| Formula | Case | Functional | Remark | (+2/0) charge transition level above the VBM of amorphous ZrO$_{2}$ [eV] |
|---|---|---|---|---|
| O vacancy near the amorphous ZrO$_{2}$/amorphous Al$_{2}$O$_{3}$ interface | 3-coordinated site (all Al) in amorphous Al$_{2}$O$_{3}$, 1.9 Å away from interface 1 | TASK | one site in one model; includes a wider rearrangement of the stack; not converged with the cell's size; a lower structure may be missing; the same calculation in HSE06 missed its lab check | 4.03 |